PBEsol (partly with r2SCAN force constants) + T-matrix and Boltzmann transport run on 4H-silicon carbide, barium substitutional on silicon, 4H polytype, quasi-cubic (k) Si site, charge -2, no free-carrier scattering, 1e20 defects/cm³, averaged over directions (remark: the same calculation in r2SCAN missed its lab check on dopants that give free carriers; from a small supercell, whose images affect the defect strongly) finished: lattice thermal conductivity at 300 K (with only the defect's mass change) = 152 W/(m K)
binary-encounter-Bethe (BEB) theory on Hartree-Fock orbitals with an ωB97M-V threshold run on gaseous AlF2Cl, name: chlorodifluoroaluminium (remark: not checked against measurements) finished: peak total electron-impact ionization cross section = 6.76 Å², electron energy at the peak of the ionization cross section = 90 eV
DFT (r2SCAN) run on amorphous multicomponent oxide with In, Ga and Zn cations in a mole ratio of 3:1:1, Ga atom (neighbours O at 1.79, 1.82, 1.83 and 1.90 Å; nearest metal Zn at 3.16 Å), defect-free, quenched sample 4 (remark: not checked against measurements; a learned potential made the glass) finished: initial-state Ga 1s binding-energy shift (relative to its element's mean in the defect-free film) = -0.19 eV
ωB97X-D3(BJ) run on gaseous W(CO)2(NO), name: dicarbonyl(nitrosyl)tungsten finished: Hirshfeld charge on the W atom = 0.41 e, least positive Hirshfeld charge on one carbonyl ligand = -0.12 e, most positive Hirshfeld charge on one carbonyl ligand = -0.09 e, Hirshfeld charge on the nitrosyl ligand = -0.20 e, Hirshfeld spin population on the W atom = 0.36, lowest Hirshfeld spin population on one carbonyl ligand = 0.06
ωB97X-D3(BJ) run on intermediate of the gas-phase abstraction MoO2Br2 + SiH3 → MoO2Br + SiH3Br, doublet, with both the old and the new bonds, off the path finished: entropy at 298 K and 1 bar relative to the separated reactants = -138.2 J/(mol K), total Hirshfeld charge on the first reactant's atoms = -0.20 e, net spin population on the first reactant's atoms = 0.97
LAK on r2SCAN geometries run on low-density amorphous structure of InGaZnO4 at 5.53 grams per cubic centimetre, O atom (bonded to 1 In, 2 Ga and 1 Zn; 3.97 Å from the defect) at an O vacancy holding two H (charge 0; as two H on metals; the missing O was bonded to 2 In and 1 Zn; nearest metals In at 2.0 Å, Zn at 2.1 Å, In at 2.1 Å, Zn at 3.6 Å and Zn at 3.6 Å) (remark: such values missed their lab check; a learned potential made the glass) finished: quadrupole coupling C_Q of ¹⁷O = 3.71 MHz
CCSD(T)//ωB97X-D3(BJ) run on gaseous B(SiH3)Cl2, name: dichloro(silyl)borane (remark: not checked against measurements) finished: vertical ionization energy = 10.68 eV, adiabatic ionization energy = 9.76 eV, vertical electron affinity = 0.36 eV, adiabatic electron affinity = 0.77 eV, anion vertical detachment energy = 1.24 eV
r2SCAN+rVV10//rev-vdW-DF2 run on NH3 on Mo(321) (remark: the same calculation in rev-vdW-DF2 missed its lab check on binding energies) finished: harmonic free energy of adsorption at 10 Pa (200 °C) = -0.19 eV, harmonic free energy of adsorption at 10 Pa (300 °C) = 0.02 eV, harmonic free energy of adsorption at 10 Pa (400 °C) = 0.23 eV
HSE06 on r2SCAN geometries run on amorphous In-Ga-Zn oxide (In:Ga:Zn = 2:3:1), O atom (bonded to 2 In and 1 Ga; 2.86 Å from the defect) at interstitial H (charge +1; as a hydroxyl; nearest metals Ga at 2.6 Å, In at 2.6 Å, Ga at 2.7 Å, In at 2.8 Å and In at 3.0 Å) (remark: such values missed their lab check; a learned potential made the glass) finished: quadrupole coupling C_Q of ¹⁷O = 4.88 MHz
r2SCAN-D4//ωB97X-D3(BJ) run on gas-phase silylation WH2Cp2 + Si2H6 → WH(SiH3)Cp2 + SiH4 (remark: not checked against measurements) finished: reaction enthalpy at 298 K = -24.8 kJ/mol
r2SCAN + Landauer transport run on (30-32) twin boundary in WC-type WC (remark: this method missed its lab check on pure metals' clean boundaries) finished: specific resistance = 9.24 fΩ m², mean electron reflection probability = 71.7 %, Landauer conductance per area = 0.07757 ×10¹⁵ S/m²
transition-state theory on PBEsol with r2SCAN+rVV10's prefactor run on a single Cu adatom on two layers of pseudomorphic Pd on Ru(0001) (remark: not checked against measurements; the added element's arrangement is assumed; only a scale, as the barrier is under 3 kT) finished: rate per path of hopping in the easiest direction (250 °C) = 1.8e+11 s⁻¹, rate per path of hopping in the easiest direction (400 °C) = 3.1e+11 s⁻¹